Computed values

Compound; Space group; System; Method; Remark; Result
fluorinated monoclinic ZrO2(-111), with 18.0 F per nm²; -; "reaction Zr(NH3)* + NH3(g) → Zr(NH3)2* at a top Zr atom (originally bonded to 6 F; already out on the surface, 6.4 Å from its lattice site), in a rebuilt form of the surface, 1.33 nm² cell"; rev-vdW-DF2//r2SCAN+rVV10; "not checked against measurements; includes a rearrangement of the surface; the last uptake includes an O atom's return to its site; the surface has many rebuilt forms, and lower ones may exist; the surface is metastable, as it has a lower form"; ligand uptake energy (negative = exothermic) -1.58 eV
V_O near the SiO2/Al0.25Ga0.75N interface on the polar faces of Al0.25Ga0.75N; -; 3.0 Å into the amorphous SiO2 from interface 1, the metal face, (0001), of Al0.25Ga0.75N against SiO2, total charge 0, reaction: Si-Si + H2O → Si-OH + H-Si; HISS + transition-state theory with a kT/h prefactor; "one path at one site in one model; the molecule starts bonded to another atom; may include a change elsewhere in the stack; more than one step, with one saddle converged; not checked against measurements"; "log10 of the ZPE-corrected forward rate constant in s⁻¹ at 125 °C -32.2; log10 of the ZPE-corrected forward rate constant in s⁻¹ at 400 °C -13.5"
anatase titanium(IV) oxide; I41/amd, no. 141; Mg-on-Ti substitution, total spin moment of 2 μB in the +2 charge state and 1 μB in the +1 charge state; HSE06; "the same atoms are lower as another defect; the carrier changes its orbital on the way; the host also self-traps holes; such barriers missed their lab check, and real ones can be far lower"; Eb (Marcus), hole capture, q = +1 0.06 eV
unmodified molybdenum (110); -; ordered monolayer of the phosphonic acid C11H26NO3P (R-PO(OH)2 → RPO3H* + ½ H2, R = 11-aminoundecyl); optB88-vdW on rev-vdW-DF2 geometries; "not checked against measurements; a small difference, which magnifies errors"; "ΔE_rxn per additional molecule for a coverage change from 3.58 to 4.09 nm⁻² (exothermic if negative) -4.6 eV; ΔE_rxn per additional molecule for a coverage change from 4.09 to 4.77 nm⁻² (exothermic if negative) -5.0 eV"
CH3C(CH2)NCCHN* → CH3C(CH)NCCHN* + H* on Co/Si-terminated CoSi2(110); -; -; r2SCAN+rVV10//rev-vdW-DF2; the same calculation in rev-vdW-DF2 missed its lab check; activation barrier relative to the adsorbed reactant 0.33 eV
F/SiO2(101) (α-cristobalite, F coverage 4.9 nm⁻²); -; one impact of a neutral 50 eV Ar atom, incident along the surface normal, aim point 0.1 Å from the topmost Si, trajectory 0.72 Å from F (1.3 Å above the top) and 0.10 Å from Si (0.1 Å below the top), T = 0 K, at peak force on the projectile; RPBE on r2SCAN geometries; "not checked against measurements; one trajectory, not a mean"; PE vs. resting slab + distant projectile 14.57 eV
aqueous Ge-Si oxidation by CH3CO3H (SiGe cluster model: Ge(OH)3-SiH3); -; multistep oxidation in 1 M etchant with 3 extra explicit solvent waters; ωB97M-V/C-PCM//B3LYP-D4; "this method missed its lab check; the change with temperature is unreliable; ωB97M-V's barriers for Ge and SiGe are far above those from measured etch rates"; log10 of the reaction rate per bond in 1/s from the Eyring equation at 80 °C with 1 M etchant 0.4
reaction Ru(cymene)(chd)* + O* → Ru(cymene)* + cyclo[CH(O)CH2CH2CHCHCH]* on Ru(0001) precovered with 7.5 O per nm²; -; 1.59 nm² cell, chd: 1,3-cyclohexadiene, cymene: p-cymene; rev-vdW-DF2; "this method missed its lab check on clean surfaces' barriers; includes a transfer of charge that depends on the cell, and is probably overstated; the path may rise further; only an estimate, as no saddle converged"; activation barrier from reactants adsorbed at infinite separation 1.47 eV
the gas-phase insertion SiH2I2 + SiF2 → SiHF2SiHI2; -; -; transition-state theory with Eckart tunneling on ωB97M-V//ωB97X-D3(BJ); "this method missed its lab check on rates; may be far slower at low pressure"; "log₁₀ of the second-order rate constant (cm³ molecule⁻¹ s⁻¹) in the infinite-pressure limit at 100 °C -31.1; log₁₀ of the second-order rate constant (cm³ molecule⁻¹ s⁻¹) in the infinite-pressure limit at 200 °C -27.6; log₁₀ of the second-order rate constant (cm³ molecule⁻¹ s⁻¹) in the infinite-pressure limit at 300 °C -25.3; log₁₀ of the second-order rate constant (cm³ molecule⁻¹ s⁻¹) in the infinite-pressure limit at 400 °C -23.6"
β-trisilicon tetranitride; -; Al-on-Si substitution adjacent to a Mg-on-Si substitution, lowest-energy configuration for each charge state; HSE06; not checked against measurements; "lowest principal value of the force dipole tensor at defect charge q = -1, Fermi level at the top of the valence band (positive when it dilates the crystal) 9.0 eV; median eigenvalue of Pij for q = -1 and EF = Ev (positive = lattice expansion) 17.0 eV; most positive principal value of the elastic dipole tensor for charge state -1, Fermi level pinned at the VBM (positive for an expansive defect) 26.1 eV"
amorphous In-Zn oxide (In:Zn = 5:1); -; "In atom (bonded to 6 O; 3.55 Å from the defect) at an O vacancy (charge +2; the missing O was bonded to 3 In; nearest metals In at 2.3 Å, In at 2.5 Å, In at 3.0 Å, In at 3.6 Å and In at 3.7 Å)"; HSE06 on r2SCAN geometries; "such values missed their lab check, which had only other elements; a learned potential made the glass; includes a lasting rearrangement of the glass; the sign means little, as η is near 1"; QCC C_Q for In-115 -176 MHz
amorphous multicomponent oxide with In, Ga and Zn cations in a mole ratio of 1:3:2; -; "In atom (bonded to 5 O; 3.70 Å from the defect) at interstitial H (charge +1; as a hydroxyl; nearest metals Ga at 2.5 Å, Ga at 2.5 Å, Ga at 3.3 Å, Zn at 3.4 Å and Ga at 3.5 Å)"; LAK on r2SCAN geometries; "such values missed their lab check, which had only other elements; a learned potential made the glass"; QCC C_Q for In-115 -302 MHz
pristine TiN(100); -; one impact of a neutral 50 eV Ar atom, impact along the surface normal, aimed at 0.1 Å from the centre of the broadest gap between the top-lying atoms, b = 1.40 Å and b = 1.58 Å relative to two top N atoms, slab at 0 K, at the peak of the force on the projectile; RPBE on r2SCAN geometries; "not checked against measurements; one trajectory, not a mean"; PE vs. resting slab + distant projectile 21.39 eV
gaseous Hf(SiCl3)Cl3; -; name: trichloro(trichlorosilyl)hafnium; G0W0@ωB97X-D3(BJ)//ωB97X-D3(BJ); not checked against measurements; "vertical ionization energy from occupied level 1 (counted from the HOMO, degenerate levels as one) 10.0 eV; vertical ionization energy from occupied level 2 (counted from the HOMO, degenerate levels as one) 11.7 eV; vertical ionization energy from occupied level 3 (counted from the HOMO, degenerate levels as one) 12.1 eV; vertical ionization energy from occupied level 4 (counted from the HOMO, degenerate levels as one) 12.4 eV; vertical ionization energy from occupied level 5 (counted from the HOMO, degenerate levels as one) 12.8 eV; vertical ionization energy from occupied level 6 (counted from the HOMO, degenerate levels as one) 13.2 eV"
gas-phase dissociative electron attachment e⁻ + HfCl4(NCMe) → HfCl4⁻ + MeCN; -; NCMe: acetonitrile; CCSD(T)//ωB97X-D3(BJ); not checked against measurements; thermochemical threshold Eth(0 K) -0.40 eV
silicon vacancy (V_Si) in the vicinity of the Si(001)-HfO2 interface; -; 1.6 Å into the Si from interface 2, the lower (001) face of Si against HfO2, at a site bonded to 4 Si; TASK; "one site in one model; a nearby site is lower; a lower state of another sort isn't counted; the defect moves or rebonds away from this site; includes a wider rearrangement of the stack; not converged with the cell's size; the same calculation in HSE06 missed its lab check"; effective electron correlation energy, U_eff, of the defect in charge state +1 0.83 eV
amorphous InGaZnO4 with 6.9×10¹⁴ OH/cm²; -; "reaction O-SiCl3* + H2O → O-SiCl2(OH)* + HCl (co-reactant's ligand exchange; following O-H* + SiCl4 → O-SiCl3* + HCl; the grafted Si is bonded to one O of the surface), 1.16 nm² slab cell"; transition-state theory on ωB97M-V//r2SCAN+rVV10; "r2SCAN+rVV10 missed its lab check on barriers; a lower path may exist; one patch of a glass that a learned potential made"; "log10 k_ads→TS (k in s⁻¹) at 300 °C 0.9; log10 k_ads→TS (k in s⁻¹) at 400 °C 2.5"
VSi2 (vanadium disilicide); P6222, no. 180; one Br atom captured by the Si monovacancy, 5 V and 9 Si around the Br atom, energy to form the vacancy counted, Br2 gas as the Br source, removed Si placed in a pure Si reservoir; r2SCAN; not checked against measurements; "E_sol (no ZPE) 3.52 eV; heat of solution with zero-point correction 3.55 eV"
the reaction Al(iPr-amd)(C2H5)* → Al(C2H5)* + iPr-amd* on Al-terminated NiAl(100); -; iPr-amd: N,N'-diisopropylacetamidinate; rev-vdW-DF2; DFT didn't follow the whole path; "transition-state Al–N bond length for the bond being broken 3.13 Å; magnitude of the imaginary vibrational wavenumber at the saddle point, slab kept rigid 64 1/cm; ZPE correction to Ea,fwd -0.05 eV"
wurtzite aluminium nitride; -; Li-on-Al substitution, charge 0, spin 1, about Cs symmetry, nucleus: N with 3 Al at 1.89 to 1.91 Å and 1 Li at 2.20 Å, with the most spin, mean of 2 alike; r2SCAN on HSE06 geometries; in a test radical the isotropic part was over 25% off the all-electron value; "¹⁴N Fermi contact hyperfine constant 19.7 MHz; ¹⁴N anisotropic hyperfine constant b (A∥ = a + 2b) 15.9 MHz"
As_Si at the coincidence interface of tetragonal MoSi2(110) with α-quartz SiO2(0001) terminated by O; -; interfacial solute density of one atom per 1.59 nm², 9:7 surface cells in coincidence at 19°, SiO2 side strained by 4.4% and 4%; PBEsol; "not checked against measurements; an idealized interface, with no sites tried inside the SiO2; the partner has distorted"; ΔE_seg for the lowest-energy segregation site, bulk MoSi2 substitutional reference (negative = attractive) -0.90 eV
amorphous In-Ga mixed oxide with a molar In-to-Ga ratio of 1:5; -; "O atom (neighbours Ga at 1.90 Å (which has 4 O), Ga at 1.93 Å (4 O), Ga at 1.97 Å (4 O); 1.5 Å from the defect) at an O vacancy (charge +2; the missing O was bonded to 3 Ga; nearest metals Ga at 1.4 Å, Ga at 2.2 Å, Ga at 2.4 Å, Ga at 3.4 Å and Ga at 3.5 Å), 1 eV broadening, energies calibrated against the measured ZnO peak"; LAK with a full core hole on r2SCAN geometries; "not checked against measurements; a learned potential made the glass; the structure isn't a minimum in HSE06; includes a lasting rearrangement of the glass"; "O K-edge σ_abs at peak 1 of 2 1.33 Mb; O K-edge XAS peak cross-section (peak 2 of 2) 0.37 Mb"
amorphous multicomponent oxide with In, Ga and Zn cations in a mole ratio of 1:2:1; -; "O atom (bonded to 3 Ga; 3.76 Å from the defect) at interstitial H (charge +1; as a hydroxyl; nearest metals Ga at 2.4 Å, Ga at 2.4 Å, Zn at 2.6 Å, Zn at 2.7 Å and In at 2.8 Å)"; HSE06 on r2SCAN geometries; "such values missed their lab check; a learned potential made the glass"; NQCC C_Q for ¹⁷O 6.48 MHz
amorphous In2O3; -; "O atom (of a hydroxyl; neighbours In at 2.21 Å (which has 6 O), In at 2.24 Å (6 O), In at 2.25 Å (6 O); H at 0.969 Å; 0.97 Å from the defect) at two interstitial H from a split H2 (charge 0; as one H on metal and a hydroxyl; the metals nearest to either H are In at 1.7 Å, In at 2.7 Å, In at 2.8 Å, In at 2.9 Å and In at 3.2 Å)"; HSE06 on r2SCAN geometries; "such values missed their lab check; a learned potential made the glass; includes a lasting rearrangement of the glass"; "NQCC C_Q for ¹⁷O -5.97 MHz; quadrupole asymmetry parameter η 0.10"